DFT results

Crystal	System	Method	Remark	log10(k/s⁻¹) at 100 °C	log10(k/s⁻¹) at 200 °C	log10(k/s⁻¹) at 300 °C	log10(k/s⁻¹) at 400 °C
amorphous InGaZnO<sub>4</sub> surface bearing 6.9 OH groups per nm²	reaction O-H* + O-ZnEt* → (O)2Zn* + C2H6 (later ligand exchange; following O-H* + ZnEt2 → O-ZnEt* + C2H6; the grafted Zn is bonded to two O of the surface), cell cross-section 1.16 nm² parallel to the surface	transition-state theory on rev-vdW-DF2//r2SCAN+rVV10	r2SCAN+rVV10 missed its lab check on barriers; a higher saddle may lie on the way; may be largely strain; one patch of a glass that a learned potential made	-8.3	-3.9	-1.0	1.0